Calculations on YSeH (P$\bar{6}$m2) (+0.5% biaxial strain in the (0001) plane) with DFT-PBE yield an electron effective mass of 0.27 m₀.
Experimentally, unstrained Te (P3121) has an electron mass of 0.08 m_e (density-of-states). Calculations on trigonal tellurium (P3$_{1}$21) (+1% biaxial strain in the (0001) plane) with DFT-PBE (remark: doubtful: the gap is so narrow that the bands may be inverted) yield an electron effective mass of 0.06 m₀.
With vdW-DF-C09, we obtain for ordered Ta$_{1.5}$Nb$_{0.5}$O$_{5}$ (Pm) (+1.6% biaxial strain in the (001) plane) an electron effective mass of 0.59 m₀.
With PBE+D3, we obtain for ordered Ge$_{1.5}$Si$_{1.5}$N$_{4}$ (Imm2) an electron effective mass of 0.37 m₀.